DFT results

HSE06 + SOC gives p-type carriers in potassium octahydrotriborate (KB3H8) (P2_1/m, no. 11) an absolute Seebeck coefficient S(T = 600 K) at doping level N = 1e+18 cm⁻³ of 824 μV/K, an absolute Seebeck coefficient S(T = 600 K) at doping level N = 1e+19 cm⁻³ of 626 μV/K, an absolute Seebeck coefficient S(T = 600 K) at doping level N = 1e+20 cm⁻³ of 428 μV/K and an absolute Seebeck coefficient S(T = 600 K) at doping level N = 1e+21 cm⁻³ of 231 μV/K. DFT-r2SCAN gives ordered Ta0.5Nb2.5Sn (P-4m2, no. 115) a lowest plasmon energy ħω_pl of 18.90 eV and a spectral width of the hyperbolic regime of 0.00 eV. DFT-r2SCAN predicts that the 197Au Mössbauer spectrum of Zn2AuInS4 (I-42m) has a gold quadrupole splitting Δ of -0.28 mm/s, a zz component of the Au electric-field-gradient tensor in its principal axis system of -2.67 ×10²¹ V/m² and an Au quadrupolar asymmetry parameter ηQ of 0.00. DFT-r2SCAN gives Nb4FeNi (P4/mcc) an average spin moment per Fe atom including induced moments of 0.95 μ_B. DFT-r2SCAN predicts that AlF3K2O4S (Pbcn, no. 60) (at T = 300 K) has a heat-capacity-weighted phonon–phonon linewidth in per cent of frequency of 3.9. DFT-r2SCAN gives a-Al0.9Y0.1O0.91N0.39/GaN (remark: a learned potential made the glass) a ρ (insulator) of 3.311 g/cm3 and an ion-clamped dielectric constant of the insulator of 3.376. DFT-r2SCAN predicts that O6Pu2Rb (P-1, no. 2) has a computed electronic band gap of 0.77 eV. DFT-r2SCAN predicts that Cu2In2Se3S (C2) has an rms displacement of Cu along the a axis at 298 K of 0.137 Å, a √⟨u_b²⟩ of Cu at 298 K of 0.137 Å, a r.m.s. amplitude of thermal vibration of Cu along the c-axis at T = 298 K of 0.139 Å, an rms displacement of In along the a axis at 298 K of 0.110 Å, a √⟨u_b²⟩ of In at 298 K of 0.111 Å and a r.m.s. amplitude of thermal vibration of In along the c-axis at T = 298 K of 0.110 Å. r2SCAN with HSE06 band edges predicts that a Mg antisite on the Ge site in magnesium metagermanate (MgGeO3) (Pbca, no. 61) (Wyckoff 8c, x = 0.19, y = 0.03, z = 0.84, in the chemical potential limit that most favors the defect) has a defect formation energy at mid-gap of 3.44 eV. DFT-r2SCAN gives La2RuPt3Ge4 (P-4m2) a Ru quadrupolar coupling constant CQ (absolute value) of 46.7 MHz and a position of the highest-frequency peak in the ruthenium NQR spectrum of 14.0 MHz. DFT-r2SCAN predicts that the 193Ir Mössbauer spectrum of Y2Ir2Al (C2/c) has an iridium quadrupole splitting Δ of -6.12 mm/s, a zz component of the Ir electric-field-gradient tensor in its principal axis system of -36.6 ×10²¹ V/m² and an Ir quadrupolar asymmetry parameter ηQ of 0.73. DFT-r2SCAN predicts that Zr6Pt7Al16 (Fm-3m) has a lowest plasmon energy ħω_pl of 17.53 eV.